| Crystal | Case | Functional | Remark | Result |
|---|---|---|---|---|
| clean α-Al2O3(0001) | surface O atom (bonded to H and 3 Al; 0.1 Å below the adsorbate-free surface's top heavy atom) beside the adsorbed product of the step NH3 → NH2* + H* (NH3 dissociates at a bond to H), adsorption density 0.73 nm⁻² | HSE06 ΔSCF on r2SCAN+rVV10 geometries | the product may have lower forms | O 1s core ionization energy (relative to the vacuum level of the surface with no adsorbate, calibrated using one experimental peak) 537.69 eV; O 1s chemical shift referenced to the substrate's own O 1s line 2.45 eV |
| amorphous InGaZnO4 (cooled at 270 K/ps) | O atom (bonded to 2 In, 1 Ga and 1 Zn; 3.53 Å from the defect) at an O vacancy with one H 3.5 Å away (charge -1; as H on metal; the missing O was bonded to 1 In and 3 Zn; the metals nearest to the vacant site are In at 1.6 Å, In at 1.8 Å, Zn at 2.0 Å, Zn at 3.6 Å and In at 3.9 Å) | LAK on r2SCAN geometries | such values missed their lab check; a learned potential made the glass; metals trap two of the electrons, and in HSE06 such forms are almost never as stable as charge +1; includes a lasting rearrangement of the glass | ¹⁷O quadrupolar coupling constant C_Q -3.57 MHz |